1. V_O+NH near the interface of amorphous HfO2 on amorphous In2O3, at a depth of 1.0 Å in amorphous HfO2 from interface 1: TASK (remark: one site in one model; a metastable level in HSE06; the passivant doesn't stay bonded at the defect; the defect moves or rebonds away from this site; a nearby site is lower; a lower state of another sort isn't counted; includes a wider rearrangement of the stack; its depth differs with its charge; the same calculation in HSE06 missed its lab check) thermodynamic transition level ε(+5/+4) relative to the valence band maximum of amorphous In2O3 1.34 eV, thermodynamic transition level ε(+4/+3) relative to the valence band maximum of amorphous In2O3 1.22 eV